According to r2SCAN, an In atom (bonded to 5 O; 3.53 Å from the defect) at interstitial H (charge -1; as H on metal; nearest metals Ga at 1.6 Å, Zn at 1.7 Å, Ga at 3.1 Å, Ga at 3.1 Å and Ga at 3.1 Å) in InGaZnO₄ in a low-density amorphous state at 5.53 g/cm³ (remark: not checked against measurements; a learned potential made the glass; usually not the lowest form at this charge; without the cell's charged background, about 0.2 eV higher per unit of positive charge; with the core hole its sign may differ) has an initial-state In 1s binding-energy shift (relative to its element's mean in the defect-free film) of -0.07 eV and an initial-state In 1s binding-energy shift (relative to the same atom without the defect) of -0.16 eV.